First-principles data

Crystal  Symmetry  Case  Functional  Remark  Result
monoclinic ZrO2  P21/c  C on O's site next to Mg on Zr's site, charge 0, spin 1, on the O site with 3 Zr at a mean 2.09 Å, about C1 symmetry, nucleus: Zr with 6 O at 2.04 to 2.32 Å and 1 C at 2.52 Å, 2.52 Å from the atom with the most spin  PBEsol on HSE06 geometries  the sign means little, as η is near 1  C_Q(⁹¹Zr) -43.8 MHz
ordered Hf0.5Zr0.5O2  #7  silicon-nitrogen pair (Si_{Hf}–N_{O}), polar orthorhombic phase, Hf and Zr in alternate (001) planes, charge 0, spin 1/2, on the O site with 2 Hf and 1 Zr at a mean 2.11 Å, about C1 symmetry, nucleus: Zr with 6 O at 2.11 to 2.31 Å and 1 N at 2.32 Å, 2.32 Å from the atom with the most spin  r2SCAN on HSE06 geometries  this charge is never the stable one  C_Q(⁹¹Zr) -31.2 MHz; spin-up minus spin-down electron count in the atom's Voronoi cell -0.009 electrons